Computed values

r2SCAN gives a Zn atom (bonded to 4 O; 3.90 Å from the defect) at an O vacancy with one H 2.4 Å away (charge -1; as H on metal; the missing O was bonded to 4 Zn; the metals nearest to the vacant site are Zn at 1.6 Å, Zn at 1.6 Å, Zn at 1.8 Å, Zn at 2.3 Å and Zn at 3.2 Å) in amorphous Ga-Zn oxide (Ga:Zn = 1:5) (remark: such values missed their lab check; a learned potential made the glass; the structure isn't a minimum in HSE06; it may ionize in a larger cell; metals trap two of the electrons, and in HSE06 such forms are almost never as stable as charge +1) a ⁶⁷Zn NMR quadrupolar coupling parameter C_Q of -14.2 MHz and an electric field gradient asymmetry parameter of 0.73.
LAK on r2SCAN geometries gives a Zn atom (bonded to 4 O; 3.23 Å from the defect) at an O vacancy with one H 4.0 Å away (charge -1; as H on metal; the missing O was bonded to 2 Ga and 2 Zn; the metals nearest to the vacant site are Ga at 1.3 Å, Zn at 1.8 Å, Zn at 2.1 Å, Zn at 3.2 Å and Zn at 3.4 Å) in amorphous ternary oxide containing gallium and zinc in a mole ratio of 1 to 1 (remark: such values missed their lab check; a learned potential made the glass; metals trap two of the electrons) a ⁶⁷Zn NMR quadrupolar coupling parameter C_Q of 20.9 MHz.
LAK on r2SCAN geometries gives a Zn atom (bonded to 4 O; 3.45 Å from the defect) at an O vacancy with one H 2.1 Å away (charge -1; as H on metal; the missing O was bonded to 2 In, 1 Ga and 1 Zn; the metals nearest to the vacant site are In at 1.3 Å, In at 2.1 Å, Ga at 2.3 Å, Zn at 2.7 Å and Ga at 3.4 Å) in a-InGaZnO4 cooled at a rate of 3 × 10¹² K/s (remark: such values missed their lab check; a learned potential made the glass; metals trap two of the electrons, and in HSE06 such forms are almost never as stable as charge +1) a ⁶⁷Zn NMR quadrupolar coupling parameter C_Q of 26.4 MHz.
r2SCAN gives a Zn atom (bonded to 4 O; to 3 O without the defect; 3.87 Å from the defect) at an O vacancy with one H 3.8 Å away (charge -1; as H on metal; the missing O was bonded to 1 In, 1 Ga and 2 Zn; the metals nearest to the vacant site are Zn at 1.6 Å, In at 1.6 Å, Zn at 2.1 Å, Zn at 2.4 Å and Ga at 2.9 Å) in amorphous oxide with a metal composition of In:Ga:Zn = 1:1:4 (remark: such values missed their lab check; a learned potential made the glass; it may ionize in a larger cell; metals trap two of the electrons, and in HSE06 such forms are almost never as stable as charge +1) a ⁶⁷Zn NMR quadrupolar coupling parameter C_Q of 31.3 MHz and an electric field gradient asymmetry parameter of 0.19.